Fe3SnSe2 (P63/mmc) by DFT-LDA -> magnetization M 1.03 μ_B/atom
BaLa$_2$MnS$_5$ (I4/mcm, No. 140), antiferromagnetic order between adjacent (101) planes by SOGGA -> magnetization M 0.00 μ_B/atom
Ba$_2$PrRuO$_6$ (P4/mmm, No. 123), ordered, space group P4/mmm, 67% unlike pairs by DFT (PBEsol) -> magnetization M 0.27 μ_B/atom
LuCu2O4 (I41/a), -2% uniaxial strain along [001] by DFT (PBEsol) -> magnetization M 0.12 μ_B/atom
CoPd (R$\bar{3}$m, No. 166), external pressure of 3 GPa by DFT (r2SCAN) -> magnetization M 1.11 μ_B/atom; vs measured: CoPd (phase not stated) at ambient pressure: saturation moment per atom 1.16 μB
CoNi$_2$In$_3$ (P4/mmm, No. 123) by DFT (PBEsol) -> magnetization M 0.09 μ_B/atom
IrMn (P4/mmm, No. 123), ε$_{biax}$ = +1% in the (001) plane by HISS -> magnetization M 0.20 μ_B/atom
FeCo2PtN (P4/mmm) by TPSS -> magnetization M 1.26 μ_B/atom
Ru$_2$Mn (P$\bar{3}$m1, No. 164) by hybrid DFT (HSE06) (remark: not the ground state) -> magnetization M 1.18 μ_B/atom
MnCo$_2$Pt$_8$ (C2/m, No. 12), ε$_{biax}$ = -2% in the (100) plane by DFT (PBEsol) -> magnetization M 0.83 μ_B/atom
Pt$_4$Ni$_3$ (R3, No. 146), antiferromagnetic order between adjacent (0001) planes by DFT (PBEsol) -> magnetization M 0.00 μ_B/atom
Hf4Ru3Co (Pmmm), -1% biaxial strain in the (001) plane by DFT-LDA -> magnetization M 0.00 μ_B/atom
chi-WCo$_3$ by HISS (remark: doubtful: the run may have ended in a false, metastable or unconverged electronic or spin state) -> magnetization M 1.64 μ_B/atom
MnIrO$_4$ (P2/m, No. 10), ε$_{biax}$ = -1% in the (100) plane by rVV10 -> magnetization M 0.37 μ_B/atom
WCoY2O6 (R-3, rhombohedral), on the lattice of Y2CoCrO6 by hybrid DFT (HSE06) -> magnetization M 0.30 μ_B/atom
Fe$_6$PtPdNi$_2$ (P4mm, No. 99) by WC -> magnetization M 1.85 μ_B/atom